Calculated properties

1. AlGaO3 (space group R32), aluminum self-interstitial (Al_i): r²SCAN with HSE06 band edges transition level above valence band (+1/0) 5.99 eV, transition level below conduction band (+1/0) 0.03 eV
2. Ga5P3Se3 (space group Pmm2), interstitial P, in the growth that favours it most: r²SCAN with HSE06 band edges (remark: further charges may be stable) formation energy with Fermi level at valence band top (charge +1) 2.01 eV, formation energy with Fermi level at valence band top (charge 0) 2.88 eV, formation energy with Fermi level at valence band top (charge -1) 3.60 eV
3. (100) ordered Sr2Mg0.5Zn0.5 surface (space group P4/mmm), a half-occupied layer of Sr2Mg termination above Sr2Zn: DFT-r2SCAN work function 2.74 eV
4. InGeS3 (space group P-31m), As on S's site: r²SCAN+rVV10 with HSE06 band edges unpaired electrons (charge +3) 0.00, unpaired electrons (charge +2) 1, unpaired electrons (charge +1) 0.00, unpaired electrons (charge 0) 1, unpaired electrons (charge -1) 0.00